DFT results

With optB88-vdW//rev-vdW-DF2, we obtain for the reaction SiH2Cl2* → SiHCl2* + H* on Si-terminated TaSi2(10-12) precovered with 11.8 Si per nm² (1.53 nm² cell) (remark: the same calculation in rev-vdW-DF2 missed its lab check on clean surfaces' barriers) an energy barrier for the surface reaction from the adsorbed initial state of 0.81 eV, an E_TS − E(separately adsorbed products) of 1.84 eV and an energy of the activated complex relative to the reactant in the gas phase of 0.24 eV.